GGA-PBEsol run on YHfC4 (Pmmm), calcium atom occupying an yttrium lattice site, 16.7% Ca finished: density of states within about 0.4 eV of the Fermi level = 0.215 states/eV per atom
GGA-PBEsol run on Mg2ZnSi2 (P2/c), (001) surface, 10.0 Å film finished: work function = 3.67 eV